Simulation summary

Crystal, System, Method, Remark, Result
gaseous tris(methylcyclopentadienyl)scandium (Sc(MeCp)3), "C atom (bonded to 3 H and C; one of 3 alike), isolated molecule", RPBE ΔSCF on r²SCAN+rVV10 geometries, "its lab check passed, but lacked some of these elements", "C 1s ionization potential (IP, relative to vacuum, aligned to one experimental line) 290.43 eV; C 1s chemical shift referenced to the carbon atom bonded to 4 H in the free CH4 molecule -0.41 eV"
gas-phase reaction [InCl2Br]2 → 2 InCl2Br, -, a collision-limit estimate on ωB97M(2)//PBE0-D3(BJ), not checked against measurements, upper bound on log10(k∞/s⁻¹) at 200 °C 5.1; upper bound on log10(k∞/s⁻¹) at 300 °C 7.6; upper bound on log10(k∞/s⁻¹) at 400 °C 9.3
OH-terminated monoclinic HfO2(-111) (2.3 terminal and 2.3 bridging OH nm⁻²), "reaction Hf(NMe2)4 → Hf(NMe2)3* + NMe2* (with further changes of bonds; Hf(NMe2)4 = tetrakis(dimethylamido)hafnium), cell footprint 1.31 nm², gas pressure set to 10 Pa", transition-state theory on HSE06-D3(BJ)//r²SCAN+rVV10, r2SCAN+rVV10 missed its lab check on sticking probabilities; with estimated vibrations, "log k (base 10, k in s⁻¹) for the surface reaction from the adsorbed state at 250 °C 5.2"
H interstitial defect in a low-density amorphous InGaZnO4 network (4.75 g cm⁻³), "Zn–H configuration (1.55 Å), 2.82 Å between H and the closest O, charge state q = -1", DFT (r2SCAN), a learned potential made the glass; this method's wavenumbers just missed their lab check, ω_max of H (harmonic) 1798 1/cm; H Bader charge -0.38 e
GaEt3 adsorbed on a free monolayer of h-BN, "undissociated, 0.74 molecules/nm²", r²SCAN+rVV10, -, distortion energy of the surface on adsorption 0.02 eV; molecular deformation energy on adsorption 0.02 eV; adsorbate-surface interaction energy E_int at the adsorbed geometry -0.72 eV; nonlocal dispersion component of E_ads -0.44 eV
V_O with added F near the a-Al2O3/a-InGaZn4O7 interface, at a depth of 5.2 Å in amorphous Al2O3 from interface 1, hybrid DFT (HSE06), one site in one model; shallow levels aren't counted; includes a wider rearrangement of the stack, stable charge state q for any E_F in the a-InGaZn4O7 gap 1 e
gas-phase dissociative electron attachment e⁻ + AlCl2(Me-amd) → AlCl(Me-amd) + Cl⁻, "Me-amd: N,N'-dimethylacetamidinato", PBE0-D3(BJ)//ωB97X-D3(BJ), not checked against measurements, thermodynamic energy threshold E_thr at 0 K 1.70 eV
IrH(CO)4(g) + 4 H2O(g) → Ir(s) + 4 CO2(g) + (9/2) H2(g), -, r²SCAN+rVV10//rev-vdW-DF2, "this method missed its lab check, putting depositions too far uphill", electronic energy of reaction -0.19 eV; reaction free energy at 200 °C with each gas at 1 bar -2.35 eV; reaction free energy at 300 °C with each gas at 1 bar -2.66 eV; reaction free energy at 400 °C with each gas at 1 bar -2.98 eV
LiNbO3-type lithium tantalate, indium on the lithium site, r²SCAN with HSE06 band edges + a polaron self-interaction correction, a charge may not be stable; the host's gap is unsure, (2+/1+) level relative to the valence band maximum 4.98 eV; (2+/1+) level's depth below the conduction band minimum 0.46 eV; (1+/0) level relative to the valence band maximum 5.08 eV; (1+/0) level's depth below the conduction band minimum 0.36 eV
ZrO2 in the amorphous state, "reaction Zr-O + H2O → Zr-OH + H-O of one molecule with one Zr-O bond, at one 1.96 Å bond picked for a low product, with the attacked Zr bonded to 6 O, and the leaving O to 2 Zr at an angle of 146° to the bond, in the product", r²SCAN+rVV10, a learned potential made the glass; other bonds change too; the attacked bond doesn't fully break, q_Bader(attacked Zr) 2.66 e; atoms-in-molecules (AIM) net charge of the leaving oxygen -1.37 e; AIM charge on the oxygen atom from the reactant molecule -1.35 e; Bader charge on the transferred H atom 0.64 e
electron-induced loss of a singly charged sulfur cation from gas-phase VS2 leaving neutral VS and 2 free electrons, -, ωB97M-V//ωB97X-D3(BJ), "not checked against measurements; unsure, as CCSD(T) disagrees", thermodynamic energy threshold E_thr at 0 K 14.19 eV
monolayer WS2 on monolayer MoS2 in the antiparallel AbA CbC configuration, "sites lettered from the bottom, anions in capitals, strained to a common lattice, in an applied vertical field D/ε0, positive upward, atoms held fixed, steps are vacuum above minus below, without the applied field's own drop", r²SCAN+rVV10, not checked against measurements, "electrostatic potential difference at -2 V/nm (above minus below, excluding the applied field's own drop) -2009.9 mV; electrostatic potential difference at -1 V/nm (above minus below, excluding the applied field's own drop) -990.1 mV; electrostatic potential difference at -0.4 V/nm (above minus below, excluding the applied field's own drop) -378.3 mV; electrostatic potential difference at 0 V/nm (above minus below, excluding the applied field's own drop) 29.6 mV; electrostatic potential difference at 0.4 V/nm (above minus below, excluding the applied field's own drop) 437.4 mV; electrostatic potential difference at 1 V/nm (above minus below, excluding the applied field's own drop) 1049.6 mV"
"initially bare bixbyite In2O3(111), after adsorbing 1.7 HCl per nm²", 1.78 nm² cell, r²SCAN+rVV10, -, "mean QTAIM (Bader) atomic charge in the starting surface, surface In subsequently bonded to 1 added Cl 1.89 e; mean QTAIM (Bader) atomic charge of surface In in the modified surface, 1 added Cl attached 1.93 e; mean interatomic distance, prior to modification, along the In–O back bonds that stay intact, for surface In binding 1 added Cl 2.152 Å; mean In–O back-bond length after modification, intact back bonds of surface In bonded to 1 added Cl 2.189 Å"
the gas-phase protolysis MoCl4 + HCOOH → Mo(HCOO)Cl3 + HCl, -, transition-state theory with Eckart tunneling on ωB97M-V//ωB97X-D3(BJ), this method missed its lab check on rates, log10(k_∞/k_coll) at 100 °C -7.1; log10(k_∞/k_coll) at 200 °C -6.5; log10(k_∞/k_coll) at 300 °C -6.0; log10(k_∞/k_coll) at 400 °C -5.7
N + Ru system (two neutral atoms in free space), "lowest electronic state found, relative to the separated-atom limit", scalar-relativistic CCSD(T), not checked against measurements, energy relative to the separated atoms at R = 0.15 Å 10109.5 eV; energy relative to the separated atoms at R = 0.2 Å 5953.9 eV; energy relative to the separated atoms at R = 0.25 Å 3746.0 eV; energy relative to the separated atoms at R = 0.3 Å 2447.3 eV; energy relative to the separated atoms at R = 0.35 Å 1660.0 eV; energy relative to the separated atoms at R = 0.4 Å 1167.9 eV
"NH2/NH-terminated amorphous Si3N4 (4.3 NH2/nm², 4.3 NH/nm²)", "reaction [C5H7O2]* + Hf(NEtMe)4 → NEtMe* + [C5H7O2]Hf(NEtMe)3 (Hf(NEtMe)4 = tetrakis(ethylmethylamido)hafnium) at a full inhibitor layer of acetylacetone (enol) (bound by Hacac + NH2* → C5H7O2* + NH3; 3.4 per nm²), cell footprint 1.16 nm², gas pressure set to 10 Pa", transition-state theory on HSE06-D3(BJ)//r²SCAN+rVV10, "not checked against measurements; from a constrained structure, not a true saddle; its edge-sharing tetrahedra may be unusually reactive; one patch of a glass that a learned potential made; other bonds change too; the final products' energy is unknown; the slab has a lower form; with estimated vibrations", "base-10 logarithm of the per-site net rate in s⁻¹ at 150 °C, assuming no competing reactions -70.8; base-10 logarithm of the per-site net rate in s⁻¹ at 250 °C, assuming no competing reactions -58.2; base-10 logarithm of the per-site net rate in s⁻¹ at 350 °C, assuming no competing reactions -49.7"